Calculated properties

PET-MAD-S 1.6 (machine-learned potential) predicts that ZnSnSb2 in I-42d (+1.6% uniaxial strain along [110]) has a ΔE vs. the undeformed cell of 1.373 meV/atom and a σ_uniaxial (tensile > 0) of 0.940 GPa.
GAM gives HfSi₄C₄Sn in Cm (-1.5% biaxial strain in the (001) plane) a ΔE vs. the undeformed cell of 5.519 meV/atom and an average of the two in-plane principal stresses (tension taken as positive) of -4.198 GPa.
DFT-PBEsol predicts that In2Ga2BAs5 in Cm (-1% uniaxial strain along [100]) has a ΔE vs. the undeformed cell of 0.894 meV/atom and a σ_uniaxial (tensile > 0) of -1.236 GPa.
PET-OMat-S (machine-learned potential) gives Cu₄LiAl in C2/m (+1% uniaxial strain along [001]) a ΔE vs. the undeformed cell of 0.312 meV/atom and a σ_uniaxial (tensile > 0) of 0.772 GPa.
DFT (r2SCAN) predicts that SnGeSi8 in Imm2 (+1% uniaxial strain along [001]) has a ΔE vs. the undeformed cell of 0.800 meV/atom and a σ_uniaxial (tensile > 0) of 1.210 GPa.
GAM predicts that Ag₆SnSO₈ in I4₁/amd (-1% biaxial strain in the (110) plane) has a ΔE vs. the undeformed cell of 0.698 meV/atom and an average of the two in-plane principal stresses (tension taken as positive) of -0.497 GPa.
HISS predicts that Rh₂RuAl₄ in R3m (+1% biaxial strain in the (0001) plane) has a ΔE vs. the undeformed cell of 2.729 meV/atom and an average of the two in-plane principal stresses (tension taken as positive) of 2.967 GPa.
PET-MAD-S 1.6 (machine-learned potential) predicts that Sr₄Zr₃O₁₀ in I4/mmm (-1% uniaxial strain along [110]) has a ΔE vs. the undeformed cell of 0.849 meV/atom and a σ_uniaxial (tensile > 0) of -1.901 GPa.
SevenNet-l3i5 (machine-learned potential) predicts that UCu₂P₂ in P3̄m1 (+0.75% biaxial strain in the (10-10) plane) has a ΔE vs. the undeformed cell of 0.903 meV/atom and an average of the two in-plane principal stresses (tension taken as positive) of 1.169 GPa.
SevenNet-0 (machine-learned potential) predicts that Ba2WCuO6 in I4/mmm (+2% biaxial strain in the (001) plane) has a ΔE vs. the undeformed cell of 5.617 meV/atom and an average of the two in-plane principal stresses (tension taken as positive) of 2.709 GPa.
EAM (force field) predicts that ZrPd₂Cu in I4/mmm (-1.5% biaxial strain in the (110) plane) (remark: doubtful: it relaxed to a cell whose proportions differ from the given one's by over 8%) has a ΔE vs. the undeformed cell of 5.632 meV/atom and an average of the two in-plane principal stresses (tension taken as positive) of -3.767 GPa.
DFT-PBEsol gives B5PAs3Sb in R3m (+3% biaxial strain in the (10-10) plane) a ΔE vs. the undeformed cell of 25.08 meV/atom and an average of the two in-plane principal stresses (tension taken as positive) of 9.055 GPa.
PET-OMAD-S (machine-learned potential) gives GeSnSTe in R3m (+5.4% shear strain between [11-20] and [0001]) a ΔE vs. the undeformed cell of 7.411 meV/atom and a tangential stress of 1.881 GPa.
SevenNet-l3i5 (machine-learned potential) gives Pb₃P₂Se₆ in P3̄ (+2% uniaxial strain along [1-100], other dimensions held) a ΔE vs. the undeformed cell of 1.506 meV/atom and a σ_uniaxial (tensile > 0) of 0.806 GPa.
PET-OMAD-S (machine-learned potential) predicts that Pb₆CdSnSe₈ in P2/m (-1.5% uniaxial strain along [100]) has a ΔE vs. the undeformed cell of 0.722 meV/atom and a σ_uniaxial (tensile > 0) of -0.550 GPa.
DFT-PBEsol predicts that BaMoS₄ in I4₁/a (+2.4% biaxial strain in the (001) plane, other dimensions held) has a ΔE vs. the undeformed cell of 6.294 meV/atom and an average of the two in-plane principal stresses (tension taken as positive) of 1.598 GPa.
DFT-PBEsol predicts that Pb₄HgTe₅ in I4/mmm (+2% biaxial strain in the (001) plane, other dimensions held) has a ΔE vs. the undeformed cell of 8.572 meV/atom and an average of the two in-plane principal stresses (tension taken as positive) of 2.071 GPa.
revTPSS gives MgSc₂Fe in P4/mmm (-2% biaxial strain in the (001) plane) a ΔE vs. the undeformed cell of 8.701 meV/atom and an average of the two in-plane principal stresses (tension taken as positive) of -3.279 GPa.
CHGNet 0.3.0 (machine-learned potential) predicts that La2Zr2O7 in Fd-3m (-1% biaxial strain in the (001) plane) has a ΔE vs. the undeformed cell of 2.087 meV/atom and an average of the two in-plane principal stresses (tension taken as positive) of -2.320 GPa.
CHGNet 0.3.0 (machine-learned potential) gives CoRu₅Sn₆ in C2/m (+2.4% biaxial strain in the (001) plane) a ΔE vs. the undeformed cell of 7.077 meV/atom and an average of the two in-plane principal stresses (tension taken as positive) of 2.376 GPa.
PET-OMAD-S (machine-learned potential) predicts that Ir₃AgCu₄ in Cm (+1% biaxial strain in the (001) plane, other dimensions held) has a ΔE vs. the undeformed cell of 3.885 meV/atom and an average of the two in-plane principal stresses (tension taken as positive) of 4.566 GPa.
PET-OMat-S (machine-learned potential) predicts that Co₅Ni₃ in Cmmm (+2.25% uniaxial strain along [100]) has a ΔE vs. the undeformed cell of 2.326 meV/atom and a σ_uniaxial (tensile > 0) of 3.180 GPa.
vdW-DF2 gives CdHgSeTe in Pmm2 (+3% biaxial strain in the (010) plane, other dimensions held) a ΔE vs. the undeformed cell of 14.80 meV/atom and an average of the two in-plane principal stresses (tension taken as positive) of 2.004 GPa.
PBEsol+D3 predicts that rutile SnO₂ in P4₂/mnm (+2.25% shear strain between [110] and [001]) has a ΔE vs. the undeformed cell of 1.533 meV/atom and a tangential stress of 1.782 GPa.